compound & space group & method & result \\
\hline
Ca3Au2Bi & P-3m1 & r2SCAN & nearest neighbours (Ca–Au) 2.96 Å; nearest neighbours (Ca–Bi) 3.23 Å \\
AuSeBr & Pnma & r²SCAN+rVV10 & nearest neighbours (Au–Se) 2.47 Å; nearest neighbours (Au–Br) 2.49 Å \\
AgSc5S8 & F-43m & r2SCAN & nearest neighbours (Sc–S) 2.47 Å; nearest neighbours (Ag–S) 2.50 Å \\
Li2HfTiRh2Sn2 & P-4m2 & r2SCAN & nearest neighbours (Li–Sn) 2.70 Å; nearest neighbours (Li–Ti) 2.70 Å; nearest neighbours (Rh–Sn) 2.73 Å; nearest neighbours (Ti–Rh) 2.73 Å; nearest neighbours (Hf–Rh) 2.76 Å \\